First-principles data

Calculations on the homogeneous gas-phase protolytic reaction between Ta(OH)I4 and H2O producing Ta(OH)2I3 and HI with ωB97X-D3(BJ) yield a first reactant's reacting Ta–I bond length of 2.66 Å, a MBO(Ta–I) for the reacting bond in the first reactant of 1.11, a first reactant's Hirshfeld charge on tantalum of 0.45 e, a separation between the H and O atoms of the second reactant's reacting bond of 0.96 Å and a MBO(H–O) for the reacting bond in the second reactant of 1.00.

Calculations on interstitial Ca in diamond cubic Si in Fd-3m (charge 0, spin 1, about C3v symmetry, nucleus: Si with 4 Si at 2.36 Å, 7.07 Å from the atom with the most spin, mean of 6 alike) with PBEsol on HSE06 geometries (remark: probably depends on the cell's size) yield a spin density integrated over the atom's Voronoi cell of 0.006 electrons.

Calculations on an In atom (bonded to 6 O; 2.90 Å from the defect) at an O vacancy with one H 4.3 Å away (charge -1; as H on metal; the missing O was bonded to 2 In and 1 Ga; the metals nearest to the vacant site are In at 1.8 Å, In at 2.0 Å, In at 2.2 Å, In at 2.3 Å and In at 3.8 Å) in amorphous indium-gallium oxide (2:1 In:Ga) with LAK on r²SCAN geometries (remark: such values missed their lab check, which had only other elements; a learned potential made the glass; it may ionize in a larger cell; metals trap two of the electrons, and in HSE06 such forms are almost never as stable as charge +1) yield a ¹¹⁵In quadrupolar coupling constant C_Q of -279 MHz.

Calculations on an O vacancy near the interface of amorphous ZrO2 on amorphous Al2O3 (5.4 Å into the amorphous ZrO2 from interface 1, total charge 0, reaction: the O vacancy + H2 → 2 H on its cations) with HSE (remark: one path at one site in one model; the start was held apart, and is no minimum; the H2 is bound to the site; not checked against measurements) yield an initial-state energy relative to the isolated neutral site and gas-phase H2 of 0.13 eV.